Relaxed structures from a DFT study of S on P's site at the In core of the perfect 60° dislocation in InP (F-43m)

They can include metastable forms and reference structures, such as a clean host or a free molecule. Learned potentials proposed many of the starting structures, and made any amorphous part.

The defect in the dipole's cell (In288P287S, charge +1), relaxed in r2SCAN:
576
Lattice="19.6787 -20.5315 -0.9592 23.5939 20.5315 0.4259 0 0 16.707" pbc="T T T"
P 23.934 -3.85 -0.057
In 19.051 -2.976 -0.064
P 16.712 -3.883 0.041
In 26.341 -3 -0.031
P 21.713 -7.257 0.127
P 29.091 -7.193 0.145
In 24.117 -6.413 0.097
P 31.59 -3.583 0.124
P 21.515 -17.532 0.212
In 23.974 -16.658 0.205
P 24.137 -14.09 0.225
In 26.583 -13.261 0.23
P 26.642 -10.671 0.194
In 21.778 -9.818 0.202
In 29.077 -9.814 0.22
In 16.908 -6.42 0.209
In 31.523 -6.256 0.206
P 11.419 -0.633 0.235
In 16.807 -16.678 0.269
P 16.948 -14.126 0.338
In 19.345 -13.241 0.263
P 19.379 -10.685 0.262
In 14.625 -9.847 0.399
P 14.553 -7.319 0.411
In 34.228 -2.904 0.418
P 12.246 -10.712 0.536
In 12.062 -3.085 0.456
In 9.828 -6.615 0.643
P 42.139 -0.466 0.586
In 37.487 0.438 0.625
P 35.004 -0.426 0.713
P 7.412 -7.331 0.767
P 9.802 -4.128 0.803
P 37.996 2.959 0.768
In 5.356 -2.933 0.933
In 33.447 4.069 0.948
In 35.861 7.306 0.891
P 33.443 6.572 1
P 6.036 -0.447 1.143
In 1.32 0.467 1.107
P 31.091 3.179 1.062
In 31.019 10.687 1.106
In 8.568 0.385 1.165
P 9.211 2.898 1.195
In 28.663 7.354 1.172
P 28.622 9.875 1.205
In 11.793 3.602 1.278
P 11.773 6.251 1.256
P 26.314 6.424 1.298
In 14.186 7.204 1.32
P 14.208 9.823 1.259
P 21.486 9.813 1.342
In 16.645 10.667 1.326
In 23.882 10.696 1.307
P 16.728 13.253 1.33
P 23.951 13.25 1.347
In 26.346 14.153 1.298
P 16.854 2.954 1.442
In 26.442 3.884 1.357
P 19.113 6.389 1.381
In 21.515 7.253 1.369
In 19.175 14.09 1.369
P 19.404 16.653 1.439
P 26.543 16.701 1.396
In 21.864 17.546 1.441
P 14.922 -0.558 1.467
P 24.107 2.958 1.462
In 19.257 3.824 1.471
In 17.26 0.403 1.632
P 22.16 -0.467 1.72
P 29.334 -0.424 1.699
In 24.517 0.427 1.714
P 20.282 -3.852 2.044
In 22.661 -2.992 2.007
In 31.431 0.863 2.03
P 27.678 -3.811 2.083
In 15.501 -3.006 2.111
In 30.114 -2.915 2.135
P 25.374 -7.247 2.196
In 20.488 -6.403 2.209
In 27.795 -6.394 2.218
P 17.933 -17.569 2.349
In 20.356 -16.659 2.305
P 20.522 -14.101 2.346
In 22.94 -13.234 2.314
P 22.991 -10.667 2.292
P 30.277 -10.728 2.321
In 25.412 -9.824 2.277
P 18.111 -7.276 2.298
P 32.735 -7.17 2.317
In 15.809 -13.232 2.438
In 18.191 -9.823 2.355
P 15.809 -10.696 2.476
In 13.364 -6.479 2.513
In 35.208 -6.399 2.458
P 13.222 -3.96 2.523
P 35.397 -3.818 2.517
In 11.053 -9.906 2.641
In 37.917 -2.997 2.573
P 11.017 -7.4 2.713
P 38.568 -0.49 2.704
In 41.023 0.434 2.681
In 34.056 0.689 2.838
In 6.287 -6.44 2.874
In 8.774 -3.174 2.92
In 36.956 3.926 2.874
P 6.373 -3.907 3.002
P 34.561 3.167 3.008
P 37.015 6.45 2.964
In 32.263 7.38 3.105
P 2.444 -0.428 3.192
In 4.915 0.464 3.226
In 29.917 4.053 3.165
P 29.872 6.558 3.247
P 32.221 9.889 3.178
P 9.522 -0.732 3.284
P 5.477 2.994 3.251
In 7.988 3.795 3.278
P 8.103 6.381 3.283
In 10.568 7.18 3.332
In 13.005 10.733 3.335
In 27.447 10.728 3.306
In 13.558 0.255 3.43
P 13.136 2.838 3.389
P 27.648 3.011 3.443
P 15.45 6.368 3.425
In 25.112 7.283 3.392
P 17.861 9.809 3.42
P 25.069 9.831 3.387
In 20.281 10.666 3.431
P 27.482 13.263 3.373
In 22.781 14.114 3.443
In 15.549 3.78 3.499
In 22.891 3.843 3.54
P 22.735 6.396 3.457
In 17.871 7.232 3.46
P 20.364 13.231 3.455
P 23.009 16.67 3.522
In 25.431 17.59 3.496
P 20.515 2.966 3.576
P 18.543 -0.459 3.763
P 25.762 -0.474 3.831
In 20.912 0.424 3.775
In 28.074 0.501 3.76
P 23.932 -3.85 4.12
In 19.051 -2.976 4.112
In 26.338 -2.993 4.133
P 16.712 -3.882 4.218
P 21.712 -7.258 4.304
P 29.091 -7.194 4.321
In 24.116 -6.413 4.273
P 31.575 -3.57 4.277
P 21.514 -17.533 4.388
In 16.812 -16.678 4.448
In 23.974 -16.658 4.381
P 24.137 -14.091 4.402
In 26.583 -13.261 4.407
In 19.347 -13.24 4.441
P 19.38 -10.685 4.44
P 26.642 -10.673 4.371
In 21.778 -9.819 4.379
In 29.077 -9.812 4.397
In 16.909 -6.419 4.386
In 31.516 -6.232 4.376
P 11.419 -0.632 4.412
P 16.951 -14.125 4.515
In 14.627 -9.845 4.576
P 14.553 -7.318 4.587
In 12.063 -3.084 4.633
In 34.206 -2.893 4.592
P 12.247 -10.71 4.713
In 9.829 -6.613 4.82
P 42.139 -0.466 4.763
In 37.478 0.44 4.798
P 7.413 -7.329 4.944
P 35.003 -0.417 4.877
P 38.004 2.958 4.947
P 9.803 -4.127 4.98
In 5.356 -2.933 5.11
In 33.451 4.072 5.119
In 35.863 7.308 5.067
P 31.095 3.18 5.237
P 33.444 6.575 5.178
P 6.036 -0.447 5.319
In 8.567 0.384 5.341
In 1.32 0.467 5.284
In 28.661 7.358 5.348
In 31.02 10.689 5.283
P 9.211 2.898 5.371
P 11.772 6.251 5.433
P 14.208 9.823 5.438
P 28.622 9.879 5.382
In 11.792 3.602 5.455
In 26.443 3.884 5.524
P 26.313 6.426 5.475
In 14.186 7.204 5.498
In 21.516 7.252 5.542
P 21.486 9.812 5.517
In 16.645 10.667 5.504
In 23.883 10.695 5.481
P 16.727 13.252 5.509
P 23.951 13.25 5.522
In 19.174 14.09 5.547
In 26.346 14.152 5.474
P 14.924 -0.558 5.643
P 16.855 2.954 5.619
P 24.106 2.96 5.639
In 19.259 3.824 5.645
P 19.114 6.389 5.557
P 19.403 16.653 5.617
P 26.543 16.7 5.572
In 21.863 17.546 5.618
In 17.262 0.403 5.808
P 22.163 -0.465 5.898
P 29.325 -0.42 5.884
In 24.522 0.43 5.884
P 20.281 -3.851 6.221
In 22.659 -2.991 6.181
In 31.428 0.859 6.199
P 27.679 -3.807 6.251
In 15.502 -3.006 6.289
In 30.116 -2.899 6.301
P 25.374 -7.247 6.372
In 20.488 -6.402 6.386
In 27.794 -6.388 6.39
P 17.937 -17.569 6.528
In 20.358 -16.659 6.483
P 20.523 -14.101 6.524
In 22.941 -13.234 6.491
P 22.991 -10.667 6.469
P 30.277 -10.727 6.498
In 18.191 -9.822 6.532
In 25.412 -9.823 6.452
P 18.111 -7.276 6.475
P 32.73 -7.162 6.487
In 15.81 -13.232 6.614
In 35.203 -6.393 6.633
P 15.809 -10.696 6.652
In 13.365 -6.478 6.69
P 13.223 -3.959 6.7
P 35.391 -3.812 6.686
In 37.911 -2.994 6.748
In 11.054 -9.904 6.817
P 11.017 -7.399 6.891
P 38.567 -0.488 6.876
In 41.021 0.434 6.857
In 34.053 0.685 7.004
In 36.955 3.925 7.048
In 6.287 -6.439 7.051
In 8.775 -3.174 7.097
P 37.016 6.449 7.14
P 6.373 -3.906 7.179
P 34.561 3.165 7.181
In 29.917 4.056 7.331
In 32.263 7.383 7.281
P 2.444 -0.428 7.369
In 4.915 0.464 7.403
P 5.477 2.994 7.428
P 29.872 6.56 7.422
P 32.222 9.891 7.355
P 9.522 -0.731 7.461
In 7.988 3.795 7.455
P 8.103 6.381 7.46
In 10.568 7.181 7.509
In 13.003 10.74 7.51
In 27.447 10.73 7.483
P 27.483 13.266 7.55
In 13.558 0.255 7.606
P 13.136 2.838 7.565
P 27.647 3.018 7.618
P 15.45 6.369 7.603
P 22.735 6.398 7.633
In 17.872 7.232 7.636
In 25.109 7.291 7.563
P 17.862 9.808 7.597
P 25.068 9.836 7.562
In 20.282 10.665 7.607
P 20.364 13.23 7.631
In 22.781 14.113 7.619
In 15.55 3.78 7.675
In 22.887 3.845 7.712
P 23.009 16.669 7.698
In 25.431 17.59 7.672
P 20.513 2.966 7.752
P 18.543 -0.459 7.94
In 20.912 0.425 7.949
In 28.072 0.508 7.925
P 25.762 -0.471 8.01
P 23.932 -3.85 8.295
In 19.052 -2.976 8.29
In 26.338 -2.992 8.296
In 24.116 -6.412 8.447
P 16.713 -3.882 8.396
P 26.643 -10.672 8.548
P 21.712 -7.257 8.48
P 29.091 -7.192 8.494
In 31.515 -6.227 8.549
P 31.573 -3.564 8.454
P 21.515 -17.533 8.566
In 16.812 -16.678 8.625
In 23.974 -16.658 8.559
P 24.137 -14.09 8.579
In 26.583 -13.26 8.584
In 19.347 -13.24 8.618
P 19.38 -10.685 8.617
In 21.778 -9.818 8.556
In 29.077 -9.81 8.572
In 16.91 -6.419 8.563
P 11.419 -0.632 8.589
P 16.951 -14.125 8.693
In 14.627 -9.845 8.752
P 14.554 -7.318 8.765
In 12.063 -3.084 8.81
In 34.205 -2.893 8.765
P 12.247 -10.709 8.889
P 42.139 -0.466 8.939
In 9.829 -6.613 8.997
P 35.007 -0.419 9.045
In 37.481 0.44 8.97
P 7.413 -7.329 9.121
P 38.003 2.959 9.124
P 9.803 -4.126 9.157
In 35.863 7.309 9.242
In 5.356 -2.932 9.287
In 33.454 4.074 9.287
P 31.095 3.184 9.407
P 33.444 6.576 9.353
P 6.036 -0.447 9.496
In 8.567 0.385 9.518
In 1.319 0.467 9.461
P 9.211 2.899 9.548
In 28.662 7.361 9.522
In 31.02 10.689 9.46
In 11.793 3.603 9.631
P 11.773 6.253 9.61
P 26.309 6.44 9.65
P 14.207 9.827 9.613
P 28.622 9.881 9.559
In 26.428 3.903 9.681
P 19.114 6.389 9.734
In 14.185 7.207 9.674
In 21.515 7.253 9.719
P 21.486 9.813 9.695
In 16.645 10.669 9.679
In 23.883 10.695 9.659
P 16.726 13.255 9.683
P 23.952 13.25 9.7
In 19.174 14.091 9.722
In 26.346 14.153 9.651
P 26.543 16.701 9.749
P 14.922 -0.559 9.82
P 16.854 2.954 9.795
P 24.101 2.963 9.815
In 19.257 3.824 9.821
P 19.402 16.654 9.791
In 21.862 17.546 9.794
In 17.26 0.403 9.984
P 22.16 -0.466 10.077
P 29.333 -0.414 10.071
In 24.513 0.433 10.053
P 20.284 -3.851 10.399
P 27.678 -3.807 10.421
In 22.663 -2.992 10.358
In 31.435 0.872 10.381
P 25.374 -7.245 10.548
In 15.501 -3.006 10.466
In 30.11 -2.902 10.474
P 22.992 -10.666 10.646
In 25.413 -9.822 10.628
In 20.489 -6.402 10.563
In 27.795 -6.39 10.563
P 17.935 -17.569 10.705
In 20.357 -16.658 10.66
P 20.523 -14.1 10.701
In 22.941 -13.233 10.668
P 30.277 -10.724 10.674
In 18.191 -9.823 10.709
P 18.112 -7.276 10.652
P 32.731 -7.157 10.661
In 15.808 -13.232 10.791
P 15.809 -10.696 10.829
In 35.206 -6.393 10.809
In 13.364 -6.479 10.867
P 13.223 -3.96 10.877
P 35.392 -3.812 10.86
In 37.915 -2.995 10.923
In 11.054 -9.905 10.994
In 41.022 0.434 11.034
P 11.017 -7.4 11.068
P 38.567 -0.488 11.051
In 6.287 -6.439 11.228
In 34.063 0.685 11.165
In 36.954 3.927 11.223
In 8.774 -3.174 11.274
P 37.013 6.45 11.316
P 6.372 -3.906 11.356
P 34.559 3.164 11.353
P 2.444 -0.428 11.546
In 29.922 4.068 11.492
In 32.266 7.383 11.457
P 32.222 9.891 11.533
P 9.521 -0.732 11.637
In 4.915 0.464 11.58
P 5.478 2.994 11.605
In 7.988 3.796 11.632
P 8.104 6.382 11.637
P 29.872 6.568 11.6
P 13.136 2.838 11.742
In 10.568 7.183 11.686
In 25.108 7.289 11.746
P 25.068 9.835 11.742
In 13.003 10.742 11.687
In 27.446 10.73 11.661
P 27.482 13.265 11.727
In 13.557 0.255 11.783
P 27.635 3.07 11.791
P 15.45 6.369 11.778
P 22.733 6.4 11.811
In 17.871 7.232 11.813
P 17.862 9.809 11.772
In 20.282 10.665 11.784
P 20.364 13.231 11.807
In 22.781 14.113 11.796
In 25.431 17.59 11.849
P 20.511 2.967 11.93
In 15.549 3.78 11.852
In 22.884 3.848 11.889
P 23.009 16.669 11.874
In 27.998 0.571 11.999
P 18.54 -0.461 12.116
In 20.907 0.425 12.127
P 25.748 -0.476 12.2
P 23.94 -3.845 12.475
In 19.05 -2.977 12.466
In 26.348 -2.994 12.468
In 24.119 -6.409 12.624
P 16.711 -3.884 12.572
P 31.58 -3.548 12.626
P 21.516 -17.532 12.743
In 23.975 -16.657 12.735
P 26.644 -10.669 12.724
In 21.78 -9.816 12.733
P 21.715 -7.255 12.658
P 29.092 -7.187 12.672
In 16.907 -6.422 12.74
In 31.519 -6.235 12.727
In 16.811 -16.676 12.803
P 24.138 -14.089 12.756
In 26.584 -13.259 12.761
In 19.347 -13.239 12.795
P 19.381 -10.684 12.793
In 29.078 -9.809 12.75
P 11.418 -0.633 12.765
P 16.95 -14.125 12.869
In 14.621 -9.852 12.93
P 14.551 -7.323 12.941
In 34.222 -2.899 12.946
In 12.062 -3.085 12.987
P 12.241 -10.721 13.066
P 42.138 -0.466 13.117
In 37.491 0.443 13.146
In 9.828 -6.614 13.174
P 35.008 -0.419 13.212
P 7.412 -7.329 13.298
P 9.803 -4.127 13.334
P 38 2.961 13.3
In 35.851 7.295 13.419
In 5.356 -2.932 13.463
In 33.424 4.045 13.454
P 33.432 6.551 13.53
In 1.32 0.467 13.638
P 31.057 3.143 13.576
In 31.019 10.689 13.637
P 6.036 -0.447 13.673
In 8.567 0.385 13.695
P 9.211 2.898 13.725
In 28.661 7.36 13.703
P 28.621 9.88 13.737
In 11.793 3.602 13.808
P 11.773 6.252 13.786
P 26.31 6.435 13.833
P 14.209 9.824 13.788
In 23.883 10.696 13.837
In 26.346 14.153 13.828
In 26.424 3.898 13.885
P 19.113 6.389 13.911
In 14.186 7.205 13.85
In 21.514 7.253 13.898
P 21.486 9.813 13.872
In 16.645 10.668 13.855
P 16.728 13.254 13.859
P 23.951 13.25 13.877
In 19.175 14.09 13.899
P 26.543 16.701 13.926
P 14.922 -0.559 13.997
P 16.854 2.954 13.972
P 24.096 2.968 13.995
In 19.257 3.825 14
P 19.404 16.653 13.967
In 21.864 17.546 13.97
S 29.274 -0.399 14.248
In 17.259 0.403 14.162
In 24.503 0.443 14.243
P 22.154 -0.466 14.253
In 22.661 -2.991 14.536
P 20.283 -3.852 14.575
P 27.686 -3.781 14.61
In 15.501 -3.007 14.642
In 31.445 0.846 14.57
P 25.382 -7.234 14.726
In 20.487 -6.403 14.739
In 27.806 -6.384 14.746
In 30.15 -3.021 14.687
In 20.358 -16.657 14.836
In 22.943 -13.23 14.844
P 22.996 -10.662 14.822
In 25.417 -9.816 14.806
P 18.11 -7.278 14.828
P 32.733 -7.164 14.839
P 17.936 -17.568 14.881
P 20.525 -14.099 14.877
P 30.278 -10.726 14.85
In 18.188 -9.825 14.885
In 15.802 -13.238 14.967
P 15.806 -10.701 15.006
In 13.363 -6.48 15.043
In 35.208 -6.398 14.986
P 35.399 -3.816 15.04
P 13.222 -3.961 15.054
In 37.921 -2.995 15.101
In 11.052 -9.908 15.17
P 11.016 -7.402 15.244
P 38.565 -0.486 15.232
In 41.022 0.434 15.211
In 6.287 -6.439 15.405
In 34.124 0.665 15.352
In 36.939 3.915 15.4
P 6.372 -3.906 15.533
In 8.774 -3.174 15.451
P 34.532 3.157 15.531
P 37.006 6.44 15.493
In 32.263 7.378 15.634
P 2.444 -0.428 15.723
In 29.929 4.053 15.69
P 32.221 9.886 15.708
P 9.521 -0.732 15.814
In 4.915 0.464 15.757
P 5.478 2.994 15.782
In 7.988 3.795 15.809
P 8.104 6.382 15.813
P 29.872 6.555 15.774
In 27.446 10.73 15.838
P 13.136 2.838 15.919
In 10.569 7.18 15.862
In 25.108 7.289 15.927
P 17.862 9.809 15.949
P 25.068 9.835 15.919
In 13.005 10.736 15.862
P 27.482 13.265 15.904
In 13.557 0.255 15.96
P 27.652 3.024 15.967
In 15.55 3.78 16.029
P 15.45 6.368 15.955
P 22.733 6.399 15.989
In 17.871 7.232 15.99
In 20.281 10.665 15.961
P 20.364 13.231 15.984
In 22.781 14.113 15.973
In 25.431 17.59 16.026
P 20.511 2.966 16.108
In 22.884 3.847 16.076
P 23.009 16.669 16.051
P 18.54 -0.46 16.293
In 20.907 0.425 16.307
P 25.747 -0.485 16.353
In 28.023 0.538 16.371
